Simulation summary

| Crystal | Symmetry | Method | Result |
|---|---|---|---|
| CdCoO3 | Pnma | r2SCAN | ΔE_f -1.04 eV atom⁻¹ |
| ScNiBeN | P4/nmm | PBE | average volume per atom 11.0 A^3/atom |
| Cu2Mg3Ni2O8 | C2/m | r2SCAN | maximum local magnetic moment 1.65 Bohr magnetons; magnetization 0.00 T; energy advantage of parallel spin alignment over the best alternative arrangement -3 meV per magnetic atom |
| Na3Lu4AuO8 | R-3m | r2SCAN | average volume per atom 13.7 A^3/atom |